{"formula": "Fe2CoNi intermetallic", "sg": "P4/mmm", "case": "(110) face, 8.2-Å-thick slab", "xc": "GGA-PBE", "work function [eV]": 4.73}
{"formula": "Ga2AsI", "sg": "Cm", "xc": "r²SCAN", "density of states within about 0.4 eV of the Fermi level [states/eV per atom]": 0.141}
{"formula": "ordered Ge0.5Si0.5O2", "sg": "C2221", "case": "(110) face, 15.0-Å-thick slab", "xc": "GGA-PBE", "electron affinity [eV]": 4.49}
{"formula": "thorium orthosilicate", "case": "(110) thin film, thickness ≈ 13 Å", "xc": "HSE", "calculated smallest direct gap [eV]": 5.924}
{"formula": "magnesium mercury telluride (MgHg2Te3)", "sg": "I-4m2", "xc": "r2SCAN+rVV10", "mean electron effective mass [m_e]": 0.05}
{"formula": "ordered PdGe0.5Si0.5", "sg": "Pmn21", "case": "(100) face, 6.9-Å-thick slab", "xc": "GGA-PBE", "density of states within about 0.2 eV of the Fermi level [states/eV per atom]": 0.347}
{"formula": "hafnium zirconium titanium oxide (HfZrTi2O8)", "sg": "C222", "case": "neutral vacancy on the Ti sublattice, 36 atoms per supercell, pure elements as reference", "xc": "SevenNet-l3i5 (machine-learned potential)", "formation energy [eV]": 12.03}
{"formula": "ZrNb2", "sg": "Fmmm", "xc": "PET-OMAD-S (machine-learned potential)", "shear modulus (Hill average) [GPa]": 20.26, "Young's modulus (Hill average) [GPa]": 57.46, "Poisson's ratio (Hill average)": 0.418, "longitudinal speed of sound in a polycrystal [km/s]": 4.199, "transverse speed of sound in a polycrystal [km/s]": 1.579, "elastic Debye temperature [K]": 200.4}
{"formula": "B3C6PN2", "sg": "P1", "xc": "GGA-PBEsol", "mean electronic relative permittivity": 6.709}
{"formula": "Ga2AlP2As", "sg": "Cm", "xc": "GGA-PBEsol", "calculated band gap [eV]": 1.35}
{"formula": "ordered Al0.5Ga0.5As", "sg": "P3m1", "case": "(11-20) face, 16.0-Å-thick slab", "xc": "GGA-PBEsol", "ionization energy [eV]": 5.13}
{"formula": "rhombohedral antimony(III) selenide", "case": "2D form, layer count 3", "xc": "PBE+D4", "electron affinity [eV]": 4.94, "experiment": "Sb2Se3 (Pnma): electron affinity 4.15 eV"}
{"formula": "indium aluminum gallium antimonide (In8AlGaSb10)", "sg": "Cm", "xc": "r²SCAN", "energy of mixing from In4GaSb5 and In4AlSb5 in the Imm2 structure [meV/atom]": 0.211}
{"formula": "Ga2Al6SiN7", "sg": "Fmm2", "case": "dopants close together", "xc": "PBE+D3(BJ)", "calculated widest gap near the Fermi level [eV]": 0.734, "calculated gap between filled and empty levels [eV]": 0.734}
{"formula": "magnesium germanium nitride", "sg": "P3m1", "case": "(11-20) face, 9.6-Å-thick slab", "xc": "SCAN", "remark": "doubtful: it includes the strain energy of another functional's geometry", "surface energy [J/m2]": 1.27}
{"formula": "rock-salt silver(I) chloride", "sg": "Fm-3m", "case": "(001) face, 14.0-Å-thick slab", "xc": "DFT-LDA", "ionization energy [eV]": 5.82, "experiment": "AgCl (Fm-3m): ionisation energy 7.55 eV (UPS)"}
{"formula": "Ag2GaAlS4", "sg": "I-4", "case": "neutral S vacancy, 32-atom cell, from the pure elements", "xc": "SevenNet-l3i5+D3(BJ) (machine-learned potential)", "formation energy [eV]": 2.68}
{"formula": "anhydrous lithium hydroxide", "sg": "P4/nmm", "case": "2D form, layer number N = 1", "xc": "rev-vdW-DF2", "electron affinity [eV]": 1.58}
{"formula": "platinum zinc germanide (Pt3Zn3Ge2)", "sg": "Pm", "xc": "GGA-PBEsol", "lattice constant a [Å]": 5.444, "lattice constant b [Å]": 3.967, "lattice constant c [Å]": 5.778, "β of the conventional cell [°]": 90.79}
{"formula": "Ni2Ge", "sg": "P63/mmc", "case": "(11-20) surface, 4.0 Å film", "xc": "GGA-PBE", "density of states within about 0.2 eV of the Fermi level [states/eV per atom]": 1.050}
{"formula": "ZrMoN2", "sg": "P-6m2", "case": "(11-20) surface, 4.4 Å film", "xc": "GGA-PBEsol", "mean distance to the nearest neighbour [Å]": 2.085, "distance between the film's outermost nuclei [Å]": 3.007, "shortest distance between two atoms [Å]": 2.006}
{"formula": "ordered Zr0.6Ti0.4C", "sg": "C2/m", "case": "(010) face, 9.2-Å-thick slab", "xc": "PW91", "density of states within about 0.2 eV of the Fermi level [states/eV per atom]": 0.176}
{"formula": "WMoS2Se2", "sg": "Pm", "case": "2D form, layer count 3", "xc": "PET-MAD-S 1.6+D3(BJ) (machine-learned potential)", "cleavage energy [J/m2]": 0.47}
{"formula": "ordered Ge0.25Sn0.75O2", "sg": "Pmmm", "xc": "GGA-PBE", "density [g/cm³]": 6.456, "mean distance to the nearest neighbour [Å]": 2.023, "lattice constant a [Å]": 3.169, "lattice constant b [Å]": 6.689, "lattice constant c [Å]": 6.756, "mean distance from Sn to its 6 nearest neighbours [Å]": 2.075}
{"formula": "half-Heusler TiPtGe", "sg": "F-43m", "case": "(110) face, 10.6-Å-thick slab", "xc": "GGA-PBE", "electron affinity [eV]": 4.24}
{"formula": "pyrite-type osmium diselenide", "case": "(001) face, 11.9-Å-thick slab", "xc": "GGA-PBEsol", "ionization energy [eV]": 4.84}
{"formula": "Nb2CN", "sg": "P3m1", "case": "(11-20) face, 6.5-Å-thick slab", "xc": "GGA-PBE", "remark": "doubtful: it includes the strain energy of another functional's geometry", "surface energy [J/m2]": 1.48}
{"formula": "Hf2TiSe6", "sg": "C2/m", "case": "sheet, 1 layer", "xc": "r²SCAN", "electron affinity [eV]": 5.34}
{"formula": "lithium tantalum niobium oxide (Li2TaNbO6)", "sg": "R3", "case": "Zn substitutional on Li (site 1 of 2), substitution level 1/8", "xc": "PBE0", "calculated widest gap near the Fermi level [eV]": 4.381, "calculated gap between filled and empty levels [eV]": 0.000, "net spin moment of the cell [μB]": 0.996, "largest spin moment on one atom [μB]": 0.222}
{"formula": "Mg2Zn intermetallic", "sg": "C2/c", "case": "(001) face, 12.4-Å-thick slab", "xc": "DFT-LDA", "calculated band gap [eV]": 0.00}
{"formula": "ordered SnS0.5Se0.5", "sg": "Pmc21", "case": "2D form, layer count 3", "xc": "PBE0@PBE", "remark": "doubtful", "ionization energy [eV]": 5.08}
{"formula": "ordered Ta0.8Nb0.2N", "sg": "P-6m2", "xc": "GGA-PBEsol", "density of states within about 0.4 eV of the Fermi level [states/eV per atom]": 0.070}